Computed values

Task: estimate the r2SCAN+rVV10 result for a Si atom (in C5H16NSi, which has no bond to the surface; bonded to 3 C and N) of reacted SiMe3(NMe2) (turned into C5H16NSi (with H from the slab, with no bond to the surface)) on surface-hydroxylated anatase TiO2(001) (4.7 OH_t/nm²) (areal coverage of 0.78 per square nanometer) (remark: the real surface's full reconstruction is left out; other products may be lower).
Answer: shortest bond length Si-C 1.85 Å, longest bond length Si-C 1.86 Å, bond length Si-N 1.85 Å and height above the adsorbate-free surface's top heavy atom 3.0 Å

Task: estimate the rev-vdW-DF2//r2SCAN+rVV10 result for the reaction O-H* + HfCp(NMe2)3 → O-Hf(NMe2)3* + CpH (first ligand exchange) on alpha-cristobalite SiO2 (101) surface, single silanol coverage 4.9 /nm² (1.63 nm² slab cell) (remark: not checked against measurements; other bonds change too).
Answer: reaction energy (from the separated reactants to the separated products) -1.93 eV and reaction energy (from the separated reactants to the adsorbed products, before desorption) -1.42 eV

Task: estimate the r2SCAN-D4//ωB97X-D3(BJ) result for the gas-phase dissociation ZnEt(OMe) → Zn(OMe) + C2H5 (remark: not checked against measurements).
Answer: bond dissociation energy at 0 K 2.70 eV

Task: estimate the RPBE result for a single Mo adatom on the Co(0001) surface whose outermost layer is one-quarter Mn (remark: the added element's arrangement is assumed).
Answer: distance to the nearest Co atom (at its lowest site) 2.23 Å, height above the clean surface's outermost atom (at its lowest site) 1.30 Å, Bader charge (at its lowest site) 0.27 e and magnitude of its Hirshfeld spin moment (at its lowest site) 0.93 μB

Q: What does HSE give for an O vacancy with 2 of its neighboring O swapped for 2 N, near the a-Al2O3/a-InGaZnO4 interface (depth in a-Al2O3 = 0.6 Å, relative to interface 1) (remark: one site in one model)?
A: The net spin moment (charge state +1) is 1 μB and the largest Hirshfeld spin of one atom, on N (charge state +1) is 0.84 μB.

Q: What does GGA-PBEsol give for rutile TiO2 with 2 Al for Ti and 1 O vacancy in 8 formula units (lowest arrangement found, (110) film at -1% biaxial strain, space group Cm, the ideal rutile cell's axes a ≤ b) (remark: not checked against measurements)?
A: The lattice constant a is 4.544 Å, the lattice constant b is 4.544 Å, the lattice constant c is 2.919 Å, the volume per formula unit is 30.09 Å³ and the largest deviation of a cell angle from 90° is 2.9 degrees.

Task: estimate the r2SCAN+rVV10 result for wurtzite ZnO with Mg on 41.7% of the cation sites (stress-free, one quasi-random Zn28Mg20O48 cell, uniform polarization reversal through the layered hexagonal structure) (remark: this method missed its lab check; real films switch at far lower fields).
Answer: intrinsic coercive field from the path's steepest slope (forward) 10.7 MV/cm and intrinsic coercive field from the path's steepest slope (backward) 10.7 MV/cm

Q: What does harmonic transition-state theory on r2SCAN+rVV10//rev-vdW-DF2 give for the reaction HCOO* → HCO* + O* on Ru(10-15) (remark: the same calculation in rev-vdW-DF2 missed its lab check on barriers; a much lower path may exist)?
A: The log10 of the forward rate constant in s⁻¹ (200 °C) is 0.6, the log10 of the forward rate constant in s⁻¹ (300 °C) is 2.6, the log10 of the forward rate constant in s⁻¹ (400 °C) is 4.1 and the log10 of the backward rate constant in s⁻¹ (300 °C, per site at unit coverages) is -0.2.

Q: What does B3LYP-D4/C-PCM give for INT2 for Zr–O bond cleavage in Zr(OH)3-OZr(OH)3 (ZrO2 cluster model) by aqueous H2PO4⁻ (3 further explicit waters, etchant at 1 mol/L, a path on which the metal first binds the new group; at this point: with the bond whole and a new group other than water on the metal)?
A: The Zr-O distance (bond to the leaving group) is 2.169 Å.

Task: estimate the r2SCAN + transition-state theory with r2SCAN vibrations result for Pd vacancy in Pd2Si (P-62m) (remark: this method missed its lab check on diffusion in compounds; the vibrations may not be converged with the k-points; the crystal distorts easily, so it may depend on the cell; may be far off, as the crystal is nearly unstable).
Answer: log10 of the defect's own diffusion coefficient in cm²/s at 300 °C (along c) -9.9

Q: What does LAK on r2SCAN geometries give for an O atom (bonded to 2 In and 1 Ga; 3.12 Å from the defect) at interstitial H (charge -1; as a hydroxyl; nearest metals Ga at 2.6 Å, Ga at 2.7 Å, Zn at 2.8 Å, In at 2.9 Å and In at 3.0 Å) in low-density amorphous InGaZnO4 (5.53 g/cm³) (remark: such values missed their lab check; a learned potential made the glass; metals trap two of the electrons, and in HSE06 such forms are almost never as stable as charge +1; includes a lasting rearrangement of the glass)?
A: The quadrupole coupling C_Q of ¹⁷O is 3.36 MHz.

Q: What does DD-PBE0 give for N on O's site in amorphous In-Ga-Zn oxide (In:Ga:Zn = 2:1:1) (at an O site originally bonded to Ga at 1.86 Å, Ga at 1.90 Å, In at 2.05 Å, Fermi level at the conduction band minimum, against ½N2 and ½O2) (remark: a learned potential made the glass; not checked against measurements, and a related check on crystals missed; a single hole may be bound too weakly; one site in one model)?
A: The formation energy (charge 0) is 4.37 eV.